DFT results

hydroxylated α-cristobalite SiO2(101) (4.9 single silanols/nm²), reaction OH* + aniline → NHPh* + H2O, 1.63 nm² surface unit cell; HSE06-D3(BJ)//r²SCAN+rVV10 (remark: r2SCAN+rVV10 missed its lab check on barriers); activation barrier (from the adsorbed state): 1.73 eV; transition-state energy (relative to the separated reactants): 0.81 eV
H-terminated Si(110) (one H per surface Si atom), etch step (*Si)(*SiH)SiF2 + HCl(g) → (*SiH)SiClF2 + *SiH (HCl breaking the Si-Si back bond; once the site has reacted with 1 HF), 1.25 nm² supercell; HSE06-D3(BJ)//r²SCAN+rVV10 with a CCSD(T) cluster correction (remark: r2SCAN+rVV10 missed its lab check on barriers); activation barrier (from the adsorbed state): 2.18 eV; transition-state energy (relative to the separated reactants): 1.97 eV; reverse barrier: 3.49 eV
amorphous HfO2 with 6.7 OH per 100 Å² of surface, reaction O-H* + PCl3 → O-PCl2* + HCl, 1.19 nm² surface unit cell; optB88-vdW//r²SCAN+rVV10 (remark: r2SCAN+rVV10 missed its lab check on barriers; one patch of a glass that a learned potential made; other bonds change too); activation barrier (from the adsorbed state): 0.55 eV; transition-state energy (relative to the separated reactants): -0.32 eV
Si0.5Ge0.5(100)-(2×1) slab with every dimer atom bonded to a single H, etch step (*Ge)(*Si)SiF2 + HF(g) → (*Si)SiF3 + *GeH (HF breaking the Si-Ge back bond; once the site has reacted with 1 HF), Si site starting with two Si–F bonds (1.60, 1.60 Å), one Si–Si bond (2.35 Å) and one Si–Ge bond (2.38 Å), 1.22 nm² periodic cell; rev-vdW-DF2//r²SCAN+rVV10 (remark: r2SCAN+rVV10 missed its lab check on barriers; one random arrangement of the alloy); activation barrier (from the adsorbed state): 1.32 eV; transition-state energy (relative to the separated reactants): 1.17 eV; reverse barrier: 2.07 eV; overall barrier (largest rise from any state to a later one): 1.32 eV
amorphous Si3N4 with 4.3 F and 4.3 NH per nm², reaction F* + MoCl5 → Cl* + MoFCl4, 1.16 nm² cell; optB88-vdW//r²SCAN+rVV10 (remark: r2SCAN+rVV10 missed its lab check on barriers; a lower path may exist; its edge-sharing tetrahedra may be unusually reactive; one patch of a glass that a learned potential made; the slab has a lower form); activation barrier (from the adsorbed state): 1.38 eV; transition-state energy (relative to the separated reactants): 0.35 eV